Simulation summary

r²SCAN+rVV10 run on TlEu6Ag3Te14 (space group P63/mcm, #193) (remark: the magnetic order is undecided) finished: net spin moment = 0.0 μB per atom
r2SCAN meta-GGA run on Gd3GaO6 (space group Cmc21) finished: density ρ = 7.64 g cm⁻³, energy relative to competing phases = -9 meV per atom, E_coh = 6.54 eV per atom
r2SCAN meta-GGA run on Li2CaNb4O8 (space group P2/m, #10) finished: computed electronic band gap = 1.6 eV
r²SCAN+DMFT at 600 K with no U on the anions, paramagnetic, from the conductivity under 0.5 eV run on Sm4TaN5 (space group C2/m, #12), double counting: following, kelvin: 600, wavelength: 555 finished: effective plasma frequency ωp from the DMFT optical spectral weight below 0.5 eV = 4.61 eV
r2SCAN meta-GGA run on Hf2TiO6 (space group C2/c) finished: computed direct band gap = 3.64 eV
r2SCAN meta-GGA run on SrMgZnN2 (space group C2/m) finished: net spin moment = 0.0 μB per atom
r2SCAN meta-GGA run on alpha-Al2O3 (space group R-3c), temperature: 300 finished: lattice thermal conductivity along the most conductive direction at 300 K (BTE, r2SCAN) = 38.81 W m⁻¹ K⁻¹, κL (avg., isotopically pure, 300 K, r2SCAN-BTE) = 36.55 W m⁻¹ K⁻¹, four-phonon scattering rate of heat-carrying phonons normalized to their total rate at 300 K (Boltzmann equation, r2SCAN functional) = 3.2 %, r2SCAN BTE mean free path Λ50 at 50% thermal conductivity accumulation at 300 K = 51.5 nm, κL along a at 300 K (BTE, r2SCAN) = 35.33 W m⁻¹ K⁻¹, κL along b at 300 K (r2SCAN, phonon BTE) = 35.33 W m⁻¹ K⁻¹; vs lab value: thermal conductivity = 30.3 W/(m K) (sapphire, single crystal, in the basal plane, 298 K)
strained cells' levels (r²SCAN, without spin-orbit coupling) run on Cu6HfTaTe7I (space group R3m, #160), temperature: 300, bands: hse06, carriers: electrons, doping: 19 finished: deformation potential constant E1 for electrons = 0.6 eV
r2SCAN meta-GGA run on HgWAsPSe2 (space group P3m1, #156) finished: r2SCAN electronic dielectric constant = 13.43
r2SCAN meta-GGA run on Pt2AlSi3 (space group P-4m2, #115) finished: width of the photon-energy range with indefinite permittivity = 0.00 eV, C* (CIE L*C*h) = 8, lightness L* = 66, CIELAB a* = 8, b* = 3, plasma energy (minimum over polarisation directions) = 5.54 eV
r²SCAN+rVV10 run on Bi2In2Se5 (space group P-3m1) finished: ωp,a = 1.75 eV, ħω_p,b = 1.75 eV, ωp (E ∥ c) = 1.01 eV, ħω_p (largest principal component) = 1.75 eV
AMSET (on r²SCAN's bands) run on Bi2MoO6 (space group Aea2) finished: electron drift mobility in the photodiode = 3.9 cm² V⁻¹ s⁻¹, μp in the photodiode = 2.3 cm² V⁻¹ s⁻¹
Boltzmann equation in r²SCAN run on Be2GeO4 (space group Pc, #7), temperature: 300 finished: r2SCAN BTE lattice thermal conductivity at 300 K, averaged over x, y and z = 51.43 W m⁻¹ K⁻¹, smallest eigenvalue of the κL tensor at 300 K (r2SCAN-BTE) = 43.32 W m⁻¹ K⁻¹, highest-to-lowest directional ratio of lattice thermal conductivity κl at 300 K obtained by solving the BTE with r2SCAN force constants = 1.36, mean fractional phonon linewidth at T = 300 K from r²SCAN Boltzmann transport calculations = 0.40 %, Wigner coherence term as a fraction of the total lattice thermal conductivity at 300 K (r2SCAN, Boltzmann transport) = 0.00 %
r²SCAN, from the optical spectrum run on BaN4 (space group Pnma, #62) finished: plasma frequency of the conduction electrons = 2.02 eV
HSE06+D3 run on PtSn2S6 (space group P-31m, #162) finished: computed direct band gap = 2.40 eV, density ρ = 5.57 g cm⁻³, energy relative to competing phases = -14 meV per atom
r²SCAN+rVV10 run on Li2Sr3Ge3(112) slab (space group Cmcm, #63) finished: γ_surf = 0.8 J/m^2